Simulation summary

delafossite silver aluminate (R-3m), P dopant on an O site, substitution level 1/26 by DFT (LDA) => net spin moment of the cell 1 μB, largest spin moment on one atom 0.671 μB
Ti3Al7 (C2/m), (110) surface, slab thickness = 11.2 Å by DFT (r2SCAN) => surface energy 1.8 J/m2
Pd3Ag7 (P-1), Cd dopant on an Ag site (site 3 of 4), substitution level 1/21 by PET-OMat-S (machine-learned potential) => substitution energy -0.6 eV
thortveitite-type indium germanate (C2/m) by hybrid DFT (HSE06) => calculated widest gap near the Fermi level 3.871 eV, calculated gap between filled and empty levels 3.871 eV; vs experiment: band gap = 4.43 eV
Mg3Y2Co2 (Cmmm), (100) surface, slab thickness = 9.3 Å by DFT (PBEsol) => mean distance to the nearest neighbour 2.642 Å, distance between the film's outermost nuclei 7.615 Å, shortest distance between two atoms 2.203 Å
β-bismuth trifluoride, (100) surface, slab thickness = 13.0 Å by vdW-DF3-opt1 (remark: doubtful: it includes the strain energy of another functional's geometry) => surface energy 0.8 J/m2
MgPb4Se5 (C2/m), neutral Mg-on-Pb antisite (site 1 of 2), 30-atom cell, from the pure elements by DFT (LDA) => defect formation energy -1.2 eV
arsenic pentasulfide (C2/c), Sn dopant on an As site, substitution level 1/8 by TASK => net spin moment of the cell 0.994 μB, largest spin moment on one atom 0.271 μB
Ga5AlAs5Sb (Cm), P dopant on a Sb site, substitution level 1/4 by evGW@r2SCAN => calculated widest gap near the Fermi level 1.613 eV, calculated gap between filled and empty levels 1.613 eV
Sc6Si2GeBr6 (C2/m) by r2SCAN+D3(BJ) => energy of formation -1.6 eV/atom
Sn3O4 (P21/c), Ta substituting for Sn (3-fold site), 1 in 12 by MS-B86bl (remark: doubtful: differences from other cells or methods may come from unequal k-meshes, smearings or other settings) => largest spin moment on one atom 0.441 μB
CuCdGaS3 (Cm), O dopant on a S site (next to 2 Cd, 1 Cu and 1 Ga), substitution level 1/18 by MACE-MPA-0 (machine-learned potential) => substitution energy -1.1 eV